Computed values

* amorphous InGaZnO4 of low density (5.53 g/cm³), In atom (bonded to 5 O; 3.63 Å from the defect) at interstitial H (charge +1; as a hydroxyl; nearest metals Zn at 2.5 Å, Ga at 2.5 Å, Zn at 2.5 Å, Ga at 2.7 Å and Zn at 3.0 Å): DFT-r2SCAN (remark: such values missed their lab check, which had only other elements; a learned potential made the glass) quadrupole coupling constant C_Q of ¹¹⁵In 524 MHz, asymmetry parameter η of the electric field gradient tensor 0.28